First-principles data

fully strained Al0.25Ga0.75N on (0001) GaN, N atom (bonded to 1 H at 1.01 Å and 3 Ga at 1.95 Å; bonded to the added H; 6.3 Å into the Al0.25Ga0.75N from the interface at the Ga face (0001) of GaN) at interstitial H (charge +1; 5.3 Å into the Al0.25Ga0.75N from the interface at the Ga face (0001) of GaN) in a stack
functional: HSE06 ΔSCF
remark: atoms' shifts narrowly missed their lab check; one small model of the interface; the alloy is an ordered stand-in
N 1s core-level shift relative to the same atom in the defect-free structure: 1.26 eV

one Si atom on freestanding h-BN monolayer with a 6-atom vacancy cluster (one hexagon)
functional: r2SCAN+rVV10
remark: barely checked against measurements
binding energy at the most stable site (relative to the free atom, positive if bound): 6.54 eV
energy of the deepest site relative to adsorption on the pristine sheet: -5.80 eV

SiClF* → SiCl* + F* on Si-terminated HfSi(210) (b < c < a)
functional: r2SCAN+rVV10//rev-vdW-DF2
remark: not checked against measurements
energy of reaction with all species adsorbed separately: -0.11 eV

AlN(0001) (0.75 ML OH and 0.25 ML H2O filling the Al top sites) + 6.0 HCl adsorbed per nm², removal of one surface atom as AlCl3(g), 1.00 nm² cell
functional: RPBE//r2SCAN+rVV10
remark: not checked against measurements; a rebuilt layer, which a real surface needn't reach; an upper bound; the polar slab has an unscreened field; the starting surface has a lower form
minimum removal energy over the sites sampled, any ligands coming from the surface: 1.39 eV

hafnium zirconium oxide (HfZrO4) (space group Pc, No. 7), complex of a substitutional fluorine impurity at the oxygen site and a substitutional gallium impurity at the hafnium site (FO–GaHf), polar orthorhombic phase, Hf and Zr in alternate (001) planes, charge -1, spin 1/2, on the O site with 2 Hf and 1 Zr at a mean 2.11 Å, about C1 symmetry, nucleus: Ga with 3 O at 1.97 to 2.00 Å, part of the defect and with the most spin
functional: HSE06
remark: this charge is never the stable one; the isotropic part lacks core polarization
smallest-magnitude principal value of the ⁶⁹Ga hyperfine tensor: 7475 MHz
gallium-69 hyperfine parameter along the principal axis of second-strongest coupling: 7477 MHz
principal value of A(⁶⁹Ga) with the greatest magnitude: 7612 MHz

*MoO2Cl2 → *MoO2Cl + *Cl on Mo(110) predosed with aluminum to 14.3 atoms nm⁻², 1.12 nm² cell
functional: harmonic transition-state theory on rev-vdW-DF2
remark: this method missed its lab check on clean surfaces' barriers; may be too fast, as any rise to the separated fragments isn't counted
log10 of the reaction probability per gas-surface collision at 300 °C: 0.0

rutile GeO2 (space group P42/mnm), Au on Ge's site, charge -1, spin 1, about D2h symmetry, nucleus: Ge with 6 O at 1.82 to 1.94 Å, 2.92 Å from the atom with the most spin, mean of 2 alike
functional: r2SCAN on HSE06 geometries
e²qQ/h of ⁷³Ge: -29.1 MHz
integrated spin magnetization in the atom's Voronoi volume: -0.001 electrons

gas-phase ligand exchange TaH3Cp2 + AlH3 → TaH4Cp + AlH2Cp
functional: ωB97M-V//ωB97X-D3(BJ)
Eckart tunnelling correction κ for the highest-energy TS at 100 °C: 1
Eckart tunnelling correction κ for the highest-energy TS at 200 °C: 1
Eckart tunnelling correction κ for the highest-energy TS at 300 °C: 1
Eckart tunnelling correction κ for the highest-energy TS at 400 °C: 1

hafnium oxide (HfO2) (space group Pca21, No. 29), complex of a substitutional scandium impurity at the hafnium site and a substitutional zirconium impurity at the hafnium site (ScHf–ZrHf), charge 0, spin 1/2, about C1 symmetry, nucleus: O with 3 Hf at 2.04 to 2.16 Å, 2.74 Å from the atom with the most spin
functional: r2SCAN on HSE06 geometries
remark: the electron may be partly the host's own; in a test radical the isotropic part was over 25% off the all-electron value
isotropic part of the ¹⁷O hyperfine tensor: -5.97 MHz
axial component of the ¹⁷O hyperfine tensor, (A∥ − A_iso)/2: -5.36 MHz

a single W adatom at an A step (with a square microfacet) of Ir(111)
functional: transition-state theory on PBEsol with r2SCAN+rVV10's prefactor
remark: the same calculation in r2SCAN+rVV10 missed its lab check on barriers; the prefactor is assumed, and may be tenfold off
kex,down per path (T = 25 °C): 43 s⁻¹
kex,down per path (T = 100 °C): 6500 s⁻¹
kex,down per path (T = 250 °C): 2e+06 s⁻¹
kex,down per path (T = 400 °C): 4.8e+07 s⁻¹

rhombohedral Bi2Te3, substitutional bromine impurity at the tellurium site (BrTe), on the 3a site with 6 Bi neighbours at a mean 3.27 Å, with the pure elements as reservoirs
functional: HSE06
remark: not checked against measurements
formation energy for EF in the middle of the band gap: -0.67 eV
ground-state defect charge for EF − EV = Eg/2: 1 e
formation energy (charge +1, Fermi level at VBM): -1.10 eV

amorphous indium zinc oxide with an atomic In:Zn ratio of 2:1, Zn atom (bonded to 4 O; to 5 O without the defect; 2.68 Å from the defect) at an O vacancy holding one H (charge +1; as H on metal; the missing O was bonded to 3 In and 1 Zn; nearest metals In at 1.9 Å, In at 2.3 Å, In at 2.3 Å, Zn at 2.7 Å and In at 3.3 Å)
functional: r2SCAN
remark: not checked against measurements; a learned potential made the glass; without the cell's charged background, about 0.2 eV higher per unit of positive charge; with the core hole its sign may differ
Zn 1s binding energy shift without final-state effects, relative to the Zn average in the defect-free film: -0.23 eV
initial-state contribution to the Zn 1s binding energy shift, referenced to the same atom with no defect present: 0.02 eV

H-covered (000-1) surface of GaN, reaction Zn(C2H5)2(g) + H* → ZnC2H5* + C2H6(g) (exchange with a surface group; the molecule's C atom bonds to the surface group's H atom, and the rest of the molecule stays on the surface) at a surface N atom, H on three top atoms in four, 1.05 nm² cell
functional: rev-vdW-DF2//r2SCAN+rVV10
remark: not checked against measurements
reactant adsorption energy (negative if bound): -0.96 eV
reaction energy ΔE, separated reactants → separated products: -0.73 eV
reaction energy from separated reactants to adsorbed products, before desorption: -0.97 eV
desorption energy of the gaseous product: 0.25 eV

indium gallium zinc oxide (InGaZnO4) (space group P2/m, No. 10), complex of a substitutional tungsten impurity at the indium site and interstitial oxygen (W_In–O_i), with its cations ordered, on the In site with 6 O neighbours at a mean 2.19 Å, net spin 1 μB at charge +2 and 0 μB at charge +1, in a metastable form at charge +2
functional: HSE06
remark: one charge is never the lowest (negative U); such barriers missed their lab check, and real ones can be far lower
classical electron trapping barrier from configuration-coordinate potential energy curves, defect charge +2 before capture: 0.10 eV
classical h⁺ capture barrier (CCD curve crossing, q_initial = +1): 0.15 eV

the aqueous equilibrium [Ga(C2H3N3)2(H2O)4]³⁺ ⇌ [Ga(C2H3N3)2(OH)(H2O)3]²⁺ + H⁺, ligand, in any protonation state: 1,2,4-triazole
functional: r2SCAN-D4/SMD//B3LYP-D4 with no outer waters and a literature proton hydration energy
remark: the same calculation in ωB97M-V/SMD missed its lab check; the method's mean absolute error on like measurements is 4.0 log units
pK_a at 25 °C: -1.9

amorphous In-Ga-Zn-O (In:Ga:Zn = 10:1:1), O atom (bonded to 2 In and 1 Ga; to 3 In and 1 Ga without the defect; 1.68 Å from the defect) at interstitial H (charge -1; as a hydroxyl; nearest metals In at 2.4 Å, In at 2.5 Å, In at 2.7 Å, In at 2.9 Å and Ga at 3.2 Å)
functional: r2SCAN
remark: such values missed their lab check; a learned potential made the glass; it may ionize in a larger cell; metals trap two of the electrons, and in HSE06 such forms are almost never as stable as charge +1; includes a lasting rearrangement of the glass
C_Q (e²qQ/h) of ¹⁷O: 4.35 MHz
electric field gradient asymmetry parameter: 0.45

Cu (space group Fm-3m, No. 225), ordered substitutional alloy with Al occupying 1/16 of the Cu sites, neutral Cu15Al cell of symmetry Im-3m, in tension along [110], other stresses relaxed
functional: r2SCAN
remark: not checked against measurements; earlier instabilities weren't tested
tensile σ_ideal (first true-stress peak): 4.97 GPa
ε_eng at peak tensile stress: 6.9 %
relative change in theoretical tensile strength σth vs. the pure host: -8.6 %

amorphous HfO2 on amorphous InGaZn4O7, Zn atom (bonded to 3 O at 1.95 to 2.00 Å; 2.2 Å from the defect's centre; 1.5 Å into the amorphous InGaZn4O7 from the interface) at an O vacancy with added 2 H (charge +4; 0.5 Å into the amorphous InGaZn4O7 from the interface) in a stack
functional: PBEsol ΔSCF on HSE06 geometries
remark: atoms' shifts narrowly missed their lab check; one small model of the interface; includes a wider rearrangement of the stack; an unsure alignment; atoms move off their sites; the passivant doesn't stay bonded at the defect; the defect has rebonded away from its first site
zinc 2p binding energy minus its average over the interior of the amorphous InGaZn4O7 lacking the defect: 0.67 eV
Zn 2p initial-state shift with respect to the average binding energy in the interior of the amorphous InGaZn4O7 without the defect: 0.60 eV
final-state contribution to the Zn 2p core-level shift relative to the mean line inside defect-free amorphous InGaZn4O7: 0.07 eV

amorphous In-Ga-Zn-O (In:Ga:Zn = 2:3:1), O atom (bonded to 2 In, 1 Ga and 1 Zn; 2.94 Å from the defect) at interstitial H (charge +1; as a hydroxyl; nearest metals Ga at 2.3 Å, Ga at 2.6 Å, In at 2.6 Å, In at 3.0 Å and Ga at 3.0 Å)
functional: LAK on r2SCAN geometries
remark: such values missed their lab check; a learned potential made the glass
C_Q (e²qQ/h) of ¹⁷O: -2.18 MHz

amorphous gallium zinc oxide with an atomic Ga:Zn ratio of 1:5, O atom (bonded to 1 Ga and 3 Zn; 3.04 Å from the defect) at an O vacancy with one H 2.1 Å away (charge -1; as H on metal; the missing O was bonded to 1 Ga and 2 Zn; the metals nearest to the vacant site are Ga at 1.4 Å, Zn at 1.7 Å, Zn at 1.7 Å, Zn at 2.9 Å and Ga at 3.2 Å)
functional: HSE06 on r2SCAN geometries
remark: such values missed their lab check; a learned potential made the glass; metals trap two of the electrons, and in HSE06 such forms are almost never as stable as charge +1; the sign means little, as η is near 1
C_Q (e²qQ/h) of ¹⁷O: -1.31 MHz

α-AlF3(01-12) at its sixfold-coordinated site, reaction Al(py)* + 3 F* → Al vacancy + AlF3(py)(g) (py = pyridine) at a top Al atom (originally bonded to 6 F), 1.92 nm² cell
functional: ωB97M-V//r2SCAN+rVV10
remark: not checked against measurements; a state may be metastable
energy cost of releasing the etch product from the surface into the gas phase: 5.51 eV

4H-SiC (space group P63mc, No. 186), complex of a substitutional magnesium impurity at the silicon site and interstitial carbon (Mg_Si–C_i), on the quasi-cubic site of Si, net spin 1 μB at charge +1 and 0 μB at charge 0, in a metastable form at charge +1
functional: DD-r2SCAN
mass-weighted displacement ΔQ between charge states +1 and 0: 0.82 amu^½ Å
largest atom displacement on changing charge state, +1/0: 0.07 Å

amorphous indium zinc oxide with an atomic In:Zn ratio of 5:1, In atom (bonded to 5 O; 3.29 Å from the defect) at interstitial H (charge -1; as a hydroxyl; nearest metals In at 2.6 Å, In at 2.6 Å, In at 2.7 Å, Zn at 2.9 Å and In at 2.9 Å)
functional: HSE06 on r2SCAN geometries
remark: such values missed their lab check, which had only other elements; a learned potential made the glass; it may ionize in a larger cell; metals trap two of the electrons, and in HSE06 such forms are almost never as stable as charge +1; includes a lasting rearrangement of the glass
indium-115 quadrupolar coupling C_Q: -188 MHz

NbI5 adsorbed on Si-terminated NbSi2(10-12) precovered with 13.7 Si per nm², 1.53 nm² cell
functional: r2SCAN+rVV10//rev-vdW-DF2
remark: the same calculation in rev-vdW-DF2 missed its lab check on clean surfaces; the surface itself rearranges; the layer has a lower arrangement that the search missed
adsorption energy (negative values indicate binding): -3.02 eV

the first transition state in the aqueous cleavage of the Hf-N bond of Hf(NH2)3-NHHf(NH2)3 (a cluster model of a nitrogen-rich nitride of Hf) by F⁻, 3 further explicit waters, etchant at 1 mol/L, a path on which the metal first binds the new group; at this point: Hf-F forms
functional: ωB97M-V/SMD//B3LYP-D4
WBI of the Hf–N bond to the leaving group: 0.53
Hf-F WBO (bond being formed): 0.04

palladium silicide (Pd2Si) (space group P-62m, No. 189), vacancy-mediated osmium diffusion, on Pd's site, paired with a vacancy of Pd
functional: r2SCAN
osmium Bader net charge in the minimum-energy state: -1.41 e
μ(Os) in the lowest-energy state: 0 Bohr magnetons
defect-induced volume change upon relaxation, lowest-energy state: -5.4 Å3
shortest Os-Si distance in the lowest-energy state: 2.33 Å
shortest Os-Pd distance in the lowest-energy state: 2.90 Å

single Mo adatom on Al(111) with Mg in a quarter of its top layer
functional: r2SCAN+rVV10
remark: the adatom is metastable, as it's lower once it enters or rearranges the surface; functionals disagree on its spin; the added element's arrangement is assumed
minimum adatom–Al distance in the ground-state adsorption geometry: 2.51 Å
vertical adatom height in the most favourable adsorption site, referenced to the clean surface's outermost atom: 1.40 Å
adatom local spin magnetic moment, magnitude, by Hirshfeld analysis at the energetically most favorable site: 2.50 Bohr magnetons

α-cristobalite SiO2(101) with 4.9 single silanols per nm², band of the O-C stretch of CH2 bonded to C and O (mixed with the bend of OH bonded to Si; the higher in wavenumber of 2 such; one mode per cell) at the reacting site after the step O-HfCl3* + glycol → O-HfCl2(OCH2CH2OH)* + HCl (earlier: HfCl4 binds at O-H and loses Cl as HCl), 1.6 nm² cell
functional: PBEsol
remark: not checked against measurements; another conformer than in r2SCAN+rVV10; the product may have lower forms
IR band intensity per simulation cell (electric field along the surface normal): 3.4 km/mol

O vacancy near an interface of the ZrO2/SiO2/Si(001) stack, 1.8 Å into the amorphous ZrO2 from interface 3, the second interface of SiO2 with ZrO2, at a site bonded to 3 Zr
functional: TASK
remark: one site in one model; a lower structure may be missing; the same calculation in HSE06 missed its lab check
Hubbard U of the defect level, U_eff, with q = +1 as the middle charge state: 0.28 eV

bare MgO (100) substrate, Al atom (bonded to 3 C, and to O of the surface) of intact adsorbed AlEt3, coverage 0.71 per nm²
functional: HSE06 ΔSCF on r2SCAN+rVV10 geometries
remark: not checked against measurements
binding-energy shift of the Al 2p3/2 photoelectron peak relative to the Al site with 3 Al–C bonds in the gas-phase AlEt3 precursor: -2.38 eV

Rh (space group Fm-3m, No. 225), I randomly substituted for Rh, 5.8 per 100 lattice sites
functional: PBEsol
typical I–I nearest-neighbor distance: 3.56 Å
typical shortest I–Rh distance for each I atom: 2.65 Å
typical Rh–Rh nearest-neighbor distance: 2.64 Å

prereaction complex for the ligand exchange NbH2F3(g) + AlH3(g) → NbH3F2(g) + AlH2F(g), singlet
functional: r2SCAN-D4//ωB97X-D3(BJ)
remark: not checked against measurements
H_rel (298 K, separated reactants as zero): -140.4 kJ mol⁻¹